Q: What does DFT (r2SCAN) give for a missing hafnium atom in zircon-type hafnium silicate (overall spin moment 2 μB when the defect charge is +2, 1 μB when it is +1, metastable arrangement when it is +1) (remark: one charge would lose its carrier to a band; this method missed its lab check)?
A: The double donor level (+2/+1) above Ev is 0.00 eV and the double donor level (+2/+1) below Ec is 6.00 eV.

Task: estimate the r2SCAN+rVV10 with spin–orbit coupling result for Cl_Se point defect in suspended monolayer InSe (remark: depends on the cell's size; such values missed their lab check).
Answer: acceptor level (0/−1) above Ev 1.67 eV, acceptor level (0/−1) below Ec 0.38 eV and ε(0/-1) − E_vac -4.57 eV